Computed values

| Formula | Symmetry | Case | Method | Remark | Result |
|---|---|---|---|---|---|
| (110) γ-titanium aluminide surface | - | 8.0 Å film | r2SCAN | - | D(E) averaged from about 0.2 eV below to about 0.2 eV above EF 1.025 states/eV per atom |
| Ge₃N₈SiSn₂ | Pm | - | HSE06 | - | theoretical energy band gap 2.54 eV |
| In₃O₆Sc | Cm | - | HSE06 | - | theoretical energy band gap 3.38 eV |
| Nb | I4/mmm | neutral Nb interstitial, under +1.5% of biaxial strain in the (001) plane, 32-atom cell, from the pure elements | r²SCAN+D3(BJ) | doubtful: it includes the strain energy of another functional's geometry | formation energy 5.01 eV |
| CdHgMg₃SSe₄ | Pm | - | PBEsol | - | orientationally averaged effective hole mass (harmonic average) 0.262 m0; ΔE_mix vs. R3m Cd₄HgSSe₄ and R3m Mg₄HgSSe₄ 2.007 meV per atom |
| Si₂Sn | P3m1 | Vac(Si)⁰ (next to 1 Si and 3 Sn), 24-atom cell | PBE | - | average outward breathing displacement of the defect's nearest neighbours -0.215 Å; largest atomic shift in the host crystal 0.240 Å |
| hafnium oxide | - | film, in (001) orientation,, about 10 Å thick, with Se for the outermost O | PBE | - | electron affinity (EA) 4.53 eV |
| TiGeSi | Fdd2 | (100) surface, 3.7 Å film | PBE | - | D(E) averaged from about 0.2 eV below to about 0.2 eV above EF 0.610 states/eV per atom |
| CO₆Si₂ | C2 | Hᵢ⁰, 36-atom cell | PBEsol | doubtful | largest on-site spin moment 0.276 μB |
| ordered W₀.₅Mo₀.₅Se₂ | Pmma | - | r²SCAN+rVV10 | - | cell volume per atom 20.7 Å³/atom |
| N₃Ti₂Zr | I4/mmm | Vac(N)⁰ (next to 5 Ti and 1 Zr), 30-atom cell | BLYP | - | D(E) averaged from about 0.4 eV below to about 0.4 eV above EF 0.445 states/eV per atom |
| AsIMg₂ | R3m | Vac(As)⁰, 28-atom cell | LDA | doubtful: a missing or small moment may come from starting with too little spin, or none | cell spin magnetic moment 0.000 μB; largest on-site spin moment 0.000 μB |